With PET-OMat-S (machine-learned potential), we obtain for MgZn₄S₃Te₂ (Imm2) (ε_[100] = +1%, uniaxial) an energy difference ΔE with respect to the unstrained lattice of 0.531 meV atom⁻¹ and a σ (uniaxial, tension positive) of 0.690 GPa. Calculations on Sr2Ag8ZnHg (P-6m2) with BLYP yield a formation energy per atom of -0.2 eV/atom. With DFT (PBEsol), we obtain for YCuP₂ (I-4m2) a cell parameter a of 3.836 angstrom, a c-axis length of 9.274 angstrom, a crystal density of 5.219 g/cm³ and a mean NN distance of 2.413 angstrom. Calculations on Ti₈Zn₃Pt (C2/m) with r2SCAN meta-GGA yield a D(E) averaged from about 0.4 eV below to about 0.4 eV above E_F of 0.721 states/eV per atom, a maximum zone-centre vibrational frequency of the computational cell of 303.4 cm-1 and an energy of mixing ΔE_mix (reference states: Ti₂Pt and Ti₂Zn, both in space group I4/mmm) of -4.351 meV atom⁻¹. With PET-MAD-S 1.6 (machine-learned potential), we obtain for CdGaF6 (R-3) (remark: without LO-TO splitting) an ω_max(Γ) of 517 cm-1. With DFT (PBEsol), we obtain for Ca₂BiSbO₆ (C2/m) a Hill-averaged shear modulus G_H of 51.56 GPa, an aggregate Young's modulus Y (VRH) of 137.2 GPa, a Voigt-Reuss-Hill Poisson ratio ν_VRH of 0.331, an aggregate compressional wave velocity V_P of 5.796 km/s and an isotropic aggregate V_S of 2.916 km/s. With PET-OMAD-S (machine-learned potential), we obtain for In2B2P3Sb (R3m) a Hill-averaged shear modulus G_H of 38.56 GPa, an aggregate Young's modulus Y (VRH) of 99.84 GPa, a second-order elastic constant C11 of 123.6 GPa, a second-order elastic constant C12 of 49.97 GPa, a second-order elastic constant C13 of 49.79 GPa and a second-order elastic constant C33 of 198.5 GPa. With r2SCAN-L, we obtain for CaZnW₂O₈ (I-4) an electron effective mass m* of 1.01 m0. With r2SCAN meta-GGA, we obtain for TlHF₂ (R-3m) (ε_[0001] = +1%, uniaxial) a lowest zone-center optical phonon frequency (negative if imaginary) of 50.75 cm-1, an average electronic part of the relative permittivity of 2.377, an isotropically averaged refractive index n(λ → ∞) of 1.542 and a Δn (n_e − n_o) of -0.021. Calculations on LiIrSe₂ (P-3m1) with r2SCAN meta-GGA yield a formation energy per atom of -0.8 eV/atom. With vdW-DF-cx, we obtain for Ag₂CdI₄ (I-42m) (remark: without LO-TO splitting) an ω_max(Γ) of 150 cm-1. With HISS, we obtain for rock-salt InAs (Fm-3m) a calculated band-gap energy of 0.0 eV. As measured, InAs (zincblende, F-43m) has a band gap of 0.35 eV (300 K).